First-principles data

With r2SCAN+rVV10 with HSE06 band edges, we obtain for Fddd SrN6(011) grown on F-43m NbFeSb(110) a ΔE_v (SrN6 relative to NbFeSb) of -2.24 eV and a ΔE_c (SrN6 relative to NbFeSb) of 1.42 eV.
With r2SCAN+rVV10 with HSE06 band edges, we obtain for Fm-3m NaF(100) grown on Amm2 BaTiO3(100) a ΔE_v (NaF relative to BaTiO3) of -2.22 eV and a ΔE_c (NaF relative to BaTiO3) of 3.10 eV.
With r2SCAN+rVV10 with HSE06 band edges, we obtain for Fm-3m NaI(100) grown on P21/c La2SiO5(010) a ΔE_v (NaI relative to La2SiO5) of 1.73 eV and a ΔE_c (NaI relative to La2SiO5) of -0.04 eV.
Calculations on R-3m Ba3V2O8(0001) grown on Pnna BiNbO4(010) with r2SCAN+rVV10 with HSE06 band edges yield a ΔE_v (Ba3V2O8 relative to BiNbO4) of -0.01 eV and a ΔE_c (Ba3V2O8 relative to BiNbO4) of 1.19 eV.
Calculations on I-42d AgInS2(110) grown on I-42d CdSiAs2(110), lattice match 3 with HSE06 (remark: this method missed its lab check) yield a ΔE_v (AgInS2 relative to CdSiAs2) of -0.81 eV and a ΔE_c (AgInS2 relative to CdSiAs2) of -0.81 eV.
With r2SCAN+rVV10 with HSE06 band edges, we obtain for P-4m2 InGaP2(112) [zincblende (110)] on I-42d ZnGeAs2(110), fit 2 (remark: not checked against measurements) a ΔE_v (InGaP2 relative to ZnGeAs2) of -0.48 eV and a ΔE_c (InGaP2 relative to ZnGeAs2) of 0.28 eV.
With r2SCAN+rVV10 with HSE06 band edges, we obtain for P-4m2 CdZnTe2(100) [zincblende (110)] on P63/mmc SrCuAs(10-10) a ΔE_v (CdZnTe2 relative to SrCuAs) of -1.43 eV and a ΔE_c (CdZnTe2 relative to SrCuAs) of -0.43 eV.
Calculations on Fm-3m MgS(100) grown on F-43m TiNiSn(100) with r2SCAN+rVV10 with HSE06 band edges yield a ΔE_v (MgS relative to TiNiSn) of -2.22 eV and a ΔE_c (MgS relative to TiNiSn) of 1.02 eV.
With r2SCAN+rVV10 with HSE06 band edges, we obtain for F-43m BeTe(110) grown on P-4m2 Ga2AsP(100) [zincblende (110)] (remark: not checked against measurements) a ΔE_v (BeTe relative to Ga2AsP) of -0.06 eV and a ΔE_c (BeTe relative to Ga2AsP) of 0.56 eV.
With r2SCAN+rVV10 with HSE06 band edges, we obtain for R-3m SnSb2Te4(0001) on Pnma BaBr2(001) a ΔE_v (SnSb2Te4 relative to BaBr2) of 1.89 eV and a ΔE_c (SnSb2Te4 relative to BaBr2) of -3.08 eV.
Calculations on R-3m BaSiF6(11-20) grown on R-3m TlErS2(0001) with r2SCAN+rVV10 with HSE06 band edges (remark: 4f levels left out) yield a ΔE_v (BaSiF6 relative to TlErS2) of -6.33 eV and a ΔE_c (BaSiF6 relative to TlErS2) of 2.18 eV.
With r2SCAN+rVV10, we obtain for F-43m GaSb(100) grown on P-4m2 InGaSb2(001) [zincblende (100)], lattice match 4 (remark: not checked against measurements) a ΔE_v (GaSb relative to InGaSb2) of -0.08 eV and a ΔE_c (GaSb relative to InGaSb2) of 0.36 eV.
With r2SCAN+rVV10 with HSE06 band edges, we obtain for Fm-3m NaBr(100) grown on P-4m2 CdZnTe2(001) [zincblende (100)] a ΔE_v (NaBr relative to CdZnTe2) of -2.81 eV and a ΔE_c (NaBr relative to CdZnTe2) of 1.00 eV.
With r2SCAN+rVV10 with HSE06 band edges, we obtain for P4/ncc Sr3SiO5(101) grown on C2/c Y2SiO5(10-1) a ΔE_v (Sr3SiO5 relative to Y2SiO5) of 0.68 eV and a ΔE_c (Sr3SiO5 relative to Y2SiO5) of -0.27 eV.
Calculations on I4/mmm Sr3Ti2O7(001) grown on P-4m2 AlInAs2(001) [zincblende (100)] with r2SCAN+rVV10 with HSE06 band edges yield a ΔE_v (Sr3Ti2O7 relative to AlInAs2) of -2.60 eV and a ΔE_c (Sr3Ti2O7 relative to AlInAs2) of -0.54 eV.
Calculations on R-3m MgAl2Se4(0001) on Pmc21 ScAlN2(010) [wurtzite (10-10)] with r2SCAN+rVV10 with HSE06 band edges yield a ΔE_v (MgAl2Se4 relative to ScAlN2) of -0.87 eV and a ΔE_c (MgAl2Se4 relative to ScAlN2) of -3.12 eV.
With r2SCAN+rVV10 with HSE06 band edges, we obtain for I4/mmm Nd2O2Te(102) grown on Ibam SiS2(010) (remark: 4f levels left out) a ΔE_v (Nd2O2Te relative to SiS2) of 2.96 eV and a ΔE_c (Nd2O2Te relative to SiS2) of 1.26 eV.
Calculations on P-3m1 HfS2(0001) grown on Cmcm MgTi2O5(001) with r2SCAN+rVV10 with HSE06 band edges yield a ΔE_v (HfS2 relative to MgTi2O5) of -0.68 eV and a ΔE_c (HfS2 relative to MgTi2O5) of -3.28 eV.
With r2SCAN+rVV10 with HSE06 band edges, we obtain for I-42m Zr3GeO8(001) grown on P-3m1 CaZn2As2(0001) a ΔE_v (Zr3GeO8 relative to CaZn2As2) of -4.95 eV and a ΔE_c (Zr3GeO8 relative to CaZn2As2) of -0.45 eV.
With r2SCAN+rVV10 with HSE06 band edges, we obtain for I41/amd TiO2(101) grown on P42/mnm ZnF2(100) a ΔE_v (TiO2 relative to ZnF2) of 1.70 eV and a ΔE_c (TiO2 relative to ZnF2) of -0.86 eV.
With r2SCAN+rVV10 with HSE06 band edges, we obtain for I4/mcm SrS2(112) on I4/mmm Bi2O2Se(103) a ΔE_v (SrS2 relative to Bi2O2Se) of 0.71 eV.
With r2SCAN+rVV10 with HSE06 band edges, we obtain for F-43m InSb(110) grown on P21/c Pb2O3(100) a ΔE_v (InSb relative to Pb2O3) of 1.85 eV and a ΔE_c (InSb relative to Pb2O3) of -0.04 eV.
With HSE06, we obtain for I-42d CdSnAs2(110) on F-43m GaSb(110) (remark: not checked against measurements) a ΔE_v (CdSnAs2 relative to GaSb) of -0.53 eV and a ΔE_c (CdSnAs2 relative to GaSb) of -0.99 eV.
With r2SCAN+rVV10 with HSE06 band edges, we obtain for P31c Si3N4(10-10) grown on Ia-3 Gd2O3(110) (remark: 4f levels left out) a ΔE_v (Si3N4 relative to Gd2O3) of 1.69 eV and a ΔE_c (Si3N4 relative to Gd2O3) of 2.44 eV.